Calculated properties

- tetragonal perovskite barium titanium oxide, C at the Ba position ($\mathrm{C_{Ba}}$): DD-RSH-CAM (remark: the perfect host is probably unstable at 0 K) (+2/0) CTL above the VBM 3.92 eV, (+2/0) CTL below the CBM 0.43 eV
- tetragonal (P42/nmc) HfO2 with Yb on 18.8% of the cation sites and compensating vacancies on 4.69% of the O sites, stress-free, one quasi-random Hf26Yb6O61 cell: hybrid DFT (HSE06) (remark: not checked against measurements; the tetragonal cell is distorted, and is tetragonal only on average; nearer to cubic than to tetragonal) shortest cell edge in the pseudocubic setting 5.117 Å, second-longest pseudocubic lattice parameter 5.117 Å, longest pseudocubic lattice parameter 5.121 Å
- low-density a-InGaZnO$_{4}$ (ρ = 4.75 g/cm³), Ga atom (bonded to 4 O at 1.83 to 1.90 Å) (the lower in coupling of 2 such), melt-quench model no. 3, without defects: r2SCAN with semicore states (remark: such values missed their lab check; a learned potential made the glass) C_Q(⁷¹Ga) -19.5 MHz
- HfO2 [P21/c], baddeleyite structure, axes a < b < c, β = 100°, in shear on (110) along [00-1], other stresses relaxed: DFT (PBEsol) (remark: not checked against measurements) shear strain (engineering) at peak stress 11.5 %
- gaseous Ni(MeCp)2⁻, anion of: bis(methylcyclopentadienyl)nickel: ωB97M-V//ωB97X-D3(BJ) spin multiplicity of the ground state 2
- non-polar orthorhombic (Pbcn) HfO2 with N on 6.25% of the anion sites and compensating vacancies on 3.12% of the O sites, unstrained Hf$_{32}$O$_{58}$N$_{4}$ supercell: DFT (r2SCAN) (remark: not checked against measurements) shortest cell edge in the pseudocubic setting 4.955 Å, second-longest pseudocubic lattice parameter 5.227 Å, longest pseudocubic lattice parameter 5.680 Å
- amorphous Al$_{2}$O$_{3}$ surface with an OH density of 7.2 nm⁻², reaction O-H* + MoCl5 → O-MoCl4* + HCl at a full inhibitor layer of benzotriazole (bound by benzotriazole + OH* → C6H4N3* + H2O; 3.6 per nm²), lateral cell area: 1.11 nm²: HSE06-D3(BJ)//r2SCAN+rVV10 (remark: not checked against measurements; a structure isn't fully relaxed; from a constrained structure, not a true saddle; one patch of a glass that a learned potential made; the slab has a lower form) transition-state level, with the zero of energy at the separated reactants 3.33 eV, reaction barrier from the adsorbed state 4.04 eV, shift of the transition-state energy by the inhibitor, inhibited less uninhibited surface, each at its best site 4.78 eV
- gas-phase reaction SnH(NMe2)3 → Sn(NMe2)3 + H: PBE0-D3(BJ) Sn-H internuclear distance to the outgoing ligand in the undissociated reactant 1.714 Å, Σ(Wiberg-Mayer bond orders) to the leaving ligand 0.87, relaxed bond force constant k$_{relaxed}$ for the bond that dissociates 212 N/m, net Bader charge on the leaving group in the reactant -0.35 e, vertical electronic dissociation energy (unrelaxed fragments) 306 kJ/mol
- In-Ga-O in the amorphous phase (In:Ga at. ratio 1:1), Ga atom (bonded to 5 O; 3.74 Å from the defect) at interstitial H (charge -1; as H on metal; nearest metals Ga at 1.6 Å, Ga at 2.0 Å, Ga at 2.8 Å, In at 3.2 Å and In at 3.2 Å): DFT (r2SCAN) (remark: such values missed their lab check; a learned potential made the glass; usually not the lowest form at this charge) C_Q(⁷¹Ga) 19.1 MHz, electric field gradient asymmetry parameter 0.85
- a-SiCN:H with 21 at.% H (modeled as Si$_{46}$N$_{32}$C$_{26}$H$_{28}$), reaction Si-N + H2O → Si-OH + H-N of one molecule with one Si-N bond, at one 1.81 Å bond picked as typical, with the attacked Si bonded to 3 N and 1 C, and the leaving N to 3 Si at angles of 113° and 121° to the bond, before the molecule comes: r2SCAN+rVV10 (remark: the glass is a bond-switching model) Bader charge on Si at the site of attack 3.02 e, QTAIM charge of the leaving N atom -2.28 e
- In-Ga-Zn oxide (amorphous, 1:3:2 metal atomic ratio), Zn atom (bonded to 4 O; 3.30 Å from the defect) at interstitial H (charge +1; as a hydroxyl; nearest metals Ga at 2.4 Å, In at 2.7 Å, In at 2.7 Å, Ga at 3.0 Å and Zn at 3.3 Å): DFT (r2SCAN) (remark: such values missed their lab check; a learned potential made the glass) ⁶⁷Zn quadrupole coupling constant (C_Q) 17.5 MHz, electric field gradient asymmetry parameter 0.55
- the reaction Al(Me-amd)(CH3)* → Al(CH3)* + Me-amd* on Ru(10-15), Me-amd: N,N'-dimethylacetamidinate: rev-vdW-DF2 (remark: this method puts whole depositions too far uphill) reaction energy for separately adsorbed reactants and products -0.37 eV
- B-substituted Al$_{0.67}$Sc$_{0.33}$N in the rocksalt structure (B cation-site fraction 8.33%), no applied stress, one SQS realization with cell contents Al$_{28}$Sc$_{16}$B$_{4}$N$_{48}$: DFT (PBEsol) (remark: the same calculation in r2SCAN+rVV10 missed its lab check) relative energy with respect to the wurtzite phase 95.4 meV per formula unit
- gaseous Ti(OEt)3, name: triethoxotitanium: binary-encounter-Bethe (BEB) theory on Hartree-Fock orbitals with an ωB97M-V threshold (remark: not checked against measurements; Hartree-Fock's electronic state may differ from DFT's) total cross section for ionization by electron impact at 50 eV 21.5 Å², total cross section for ionization by electron impact at 70 eV 23.5 Å², total cross section for ionization by electron impact at 100 eV 23.5 Å², total cross section for ionization by electron impact at 200 eV 19.3 Å², total cross section for ionization by electron impact at 500 eV 11.7 Å², total cross section for ionization by electron impact at 1000 eV 7.17 Å²
- In-Ga-Zn oxide (amorphous, 3:1:2 metal atomic ratio), O atom (bonded to 1 In, 1 Ga and 2 Zn; 2.79 Å from the defect) at interstitial H (charge +1; as a hydroxyl; nearest metals Zn at 2.3 Å, Zn at 2.3 Å, In at 2.6 Å, In at 2.9 Å and In at 3.0 Å): DFT (r2SCAN) (remark: not checked against measurements; a learned potential made the glass; without the cell's charged background, about 0.2 eV higher per unit of positive charge; with the core hole its sign may differ) initial-state O 1s binding energy relative to the average for oxygen in the defect-free film 0.05 eV, initial-state oxygen 1s core-electron binding energy minus that of the same atom without the defect 0.12 eV
- Cu(111) (clean surface), full inhibitor layer of phenol (bound by phenol → C6H5O* + ½ H2), surface cell area 1.48 nm², 4.7 molecules nm⁻²: RPBE//r2SCAN+rVV10 (remark: r2SCAN+rVV10 missed its lab check on layers' densities and losses; the full layer is bonded otherwise than a lone molecule) layer-averaged reaction energy per molecule 0.90 eV, reaction energy of putting back the most weakly held molecule 1.55 eV
- α-cristobalite SiO$_{2}$(101) surface with a coverage of 4.9 F/nm², etch step (*O)2SiF2 + H2O(g) → (*O)SiF2(OH) + *OH (H2O breaking the Si-O back bond; once the site has reacted with 1 HF), periodic slab with a lateral area of 1.63 nm²: HSE06-D3(BJ)//r2SCAN+rVV10 with a CCSD(T) cluster correction (remark: r2SCAN+rVV10 missed its lab check on barriers; a lower path may exist) activation energy E$_{a}$ with respect to the adsorbed reactant state 1.34 eV, transition-state energy minus the sum of the isolated reactant energies 1.12 eV, energy barrier for the reverse reaction 1.05 eV, effective activation energy E$_{a}$,eff (greatest rise from any state to any later state) 1.34 eV
- Si–N bond cleavage in the silicon nitride cluster model Si(NHSiH$_{3}$)$_{2}$F-NHSiH$_{3}$ by HF with acetic acid in aqueous solution, microsolvated by 3 additional H2O, c(preassociated etchant) = 1 mol/L, associative path: PBE0-D3(BJ)/SMD//B3LYP-D4 (remark: this method missed its lab check; ωB97M-V's Si-N barriers are far below those from measured etch rates) Gibbs free energy of activation ΔG‡ at 25 °C for the greatest climb from the reactants or any previously reached minimum 47.9 kJ/mol, log10(k$_{Eyring}$/s⁻¹) per bond at 25 °C with 1 mol/L pre-associated etchant 4.4
- gas-phase dissociative ionization e⁻ + SiF2(OEt) → SiF(OEt)⁺ + F + 2 e⁻: CCSD(T)//ωB97X-D3(BJ) (remark: not checked against measurements) 0 K thermochemical limit for the reaction 13.88 eV
- Pca2₁ ZrO$_{2}$, (101)-oriented film, ε = -2% (biaxial), monodomain, x1 along the long cell axis, x3 along P referenced to fluorite: DFT (PBEsol) (remark: not checked against measurements) piezoelectric strain coefficient d$_{33}$,f of a clamped thin film, normal to the film plane -6.04 pm/V
- 4H-SiC [P63mc], B on C's site, 4H polytype, charge -1, C3v symmetry: PBEsol at r2SCAN's lattice mean B–Si distance (defect B to 4 Si neighbours) 1.909 Å
- orthorhombic (Pca2_1) HfO$_{2}$(001) ferroelectric capacitor with Ta-terminated TaC(111) electrodes at zero bias, 8-cation-layer film, NaCl-type TaC coherently strained to it, single domain, atomically abrupt interfaces, cubic fluorite as the polarization reference: RPBE on r2SCAN+rVV10 geometries (remark: not checked against measurements) internal electric field along the film normal (positive along the polarization) 3.4 MV/cm
- fluorine interstitial defect in a-In-Zn-O, In/Zn = 2/1, site where it relaxes to a fluoride ion in the -1 charge state, F coordinated to two Zn (1.99, 2.17 Å) and one In (2.55 Å), Fermi level at the CBM, referenced to ½F$_{2}$: HSE06 (relaxed in HSE06) (remark: a learned potential made the glass; not checked against measurements; one site in one model) E$_{form}$, charge state -1 -2.88 eV
- zircon-type ZrSiO$_{4}$, Zr monovacancy ($\mathrm{V_{Zr}}$), charge state +1, total spin 1/2, approximate point group C1: DD-PBE0 on HSE06 geometries (remark: the state is in doubt) net unpaired spin on all oxygen atoms combined 1.01 electrons, net unpaired spin on all silicon atoms combined -0.01 electrons, net unpaired spin on all zirconium atoms combined -0.01 electrons